DFT results

polar Pca2₁ phase of Hf$_{0.25}$Zr$_{0.75}$O$_{2}$ with 3.12 cat.% Ba and compensating vacancies on 1.56% of O sites, relaxed lattice parameters and positions (zero stress), one Zr$_{24}$Hf$_{7}$BaO$_{63}$ SQS, no configurational averaging / r2SCAN+rVV10 / unit-cell volume per cation site 34.03 Å3 / ⟨δ$_{polar}$⟩ of the anions from fluorite sites 0.291 angstrom
polar Pca2₁ phase of HfO$_{2}$ with 6.25 cat.% Gd and compensating vacancies on 1.56% of O sites, (111) film, ε$_{xx}$ = ε$_{yy}$ = 0%, single SQS cell (Hf$_{30}$Gd$_{2}$O$_{63}$), lowest unconstrained switching pathway found, 32 f.u. switched / r2SCAN+rVV10 (remark: 4f levels left out) / average volume per cation in the transition-state structure 33.54 Å3 / calculated energy band gap (at the transition state) 4.76 eV